How well do first-principles methods describe SrTb2Se4 (Pnma)?

### Density
| source | value | notes |
|---|---|---|
| r²SCAN | 6.1 g/cm³ | calculated |
| HSE | 6.1 g/cm³ | calculated |
| r2SCAN+rVV10 | 6.2 g/cm³ | calculated |
| expt. | 6.14 g/cm³ | CaFe2O4 type, X-ray density |